Formula  Space group  Case  Theory  Remark  Result
AgAuO4Sr2  C2/m, No. 12  O_i^0, relative to the pure elements, supercell of 24 atoms  DFT-r2SCAN  -  defect formation enthalpy ΔH_f 0.90 eV
Fe4Si2Zr(001) slab  P42/mnm, No. 136  thickness t = 3.7 Å  DFT-HSE06  -  D(E) averaged from about 0.2 eV below to about 0.2 eV above E_F 0.321 states/eV per atom; spin polarization around the Fermi energy -99.90 %; highest spin moment of any atom 3.207 μB
SrZn2InGa  Imm2  (100) surface, 8.7 Å film  DFT-HSE06  -  work function 3.63 eV
ClZr  -  V_Zr^0 in a sheet, periodic cell with 36 atoms  DFT-PBEsol  doubtful  work function 4.49 eV
Co2Ge2NbV  Pm, No. 6  Fe_Co (site 1 of 8), 1 out of 16  DFT-PBEsol  -  calculated maximum bandgap in the neighbourhood of the Fermi energy 0.669 eV; calculated gap between the highest occupied and lowest unoccupied levels 0.000 eV
Nb2Pd9Zn  P4/mmm, No. 123  Pd_Nb^0, periodic cell with 24 atoms  HISS  doubtful: the average over energy may be far from the value at the Fermi level itself, and can even change the other way  D(E) averaged from about 0.4 eV below to about 0.4 eV above E_F 0.311 states/eV per atom
ordered Mg0.5Zn0.25Hg0.25Te  Pm, No. 6  -  DFT-PBEsol  -  longitudinal sound velocity v_l (polycrystalline) 3.359 km s⁻¹; transverse sound velocity v_t of the polycrystalline aggregate 1.651 km s⁻¹; elastic-constant Debye temperature T_D 173.4 K
AlLiO6Si2  C222, No. 21  V_O^0 (2-fold site), relative to the pure elements, supercell of 40 atoms  DFT (LDA)  doubtful: it includes the strain energy of another functional's geometry  defect formation enthalpy ΔH_f 6.05 eV
BiGaZr6  Pm-3, No. 200  Hg_Ga, 1 out of 4  DFT-HSE06  -  energy of substitution 0.23 eV
Bi2Sr3(11-20) slab  P-3m1, No. 164  thickness t = 5.6 Å  DFT-HSE06  -  ionization energy 3.51 eV
TiPt2CuAl2  P2/m  (110) surface, 3.8 Å film  DFT-r2SCAN  -  work function 4.28 eV
La4SbSe3  I4/mmm, No. 139  Pb_Sb, 1 out of 5  r2SCAN+SOC  -  D(E) averaged from about 0.4 eV below to about 0.4 eV above E_F 0.544 states/eV per atom